DFT results

Ti on Al's site in wurtzite AlN [P63mc] (charge 0, spin 1/2, about Cs symmetry, nucleus: N with 3 Al at 1.87 to 1.88 Å and 1 Ti at 2.06 Å, 2.06 Å from the atom with the most spin) was studied in hybrid DFT (HSE06), where its principal ¹⁴N hyperfine value (smallest in size) equals -0.73 MHz, its principal ¹⁴N hyperfine value (middle in size) equals -4.01 MHz, its principal ¹⁴N hyperfine value (largest in size) equals -4.45 MHz and its core-polarization part of the isotropic ¹⁴N hyperfine coupling equals -0.27 MHz.
Within hybrid DFT (HSE06), the Be-P pair (Be_Ga–P_N) in GaN (charge 0, spin 1/2, about Cs symmetry, nucleus: N with 1 Be at 1.74 Å and 3 Ga at 1.94 to 1.97 Å, 3.02 Å from the atom with the most spin) is found to have a principal ¹⁴N hyperfine value (smallest in size) of 5.71 MHz, a principal ¹⁴N hyperfine value (middle in size) of 5.88 MHz, a principal ¹⁴N hyperfine value (largest in size) of 17.6 MHz and a core-polarization part of the isotropic ¹⁴N hyperfine coupling of -3.84 MHz.
Within hybrid DFT (HSE06), Cr on B's site in BN [F-43m] (charge 0, spin 3/2, about C2v symmetry, nucleus: N with 3 B at 1.49 to 1.53 Å and 1 Cr at 1.81 Å, 1.81 Å from the atom with the most spin, mean of 2 alike) is found to have a principal ¹⁴N hyperfine value (smallest in size) of 0.81 MHz, a principal ¹⁴N hyperfine value (middle in size) of -2.09 MHz, a principal ¹⁴N hyperfine value (largest in size) of -2.92 MHz and a core-polarization part of the isotropic ¹⁴N hyperfine coupling of -0.43 MHz.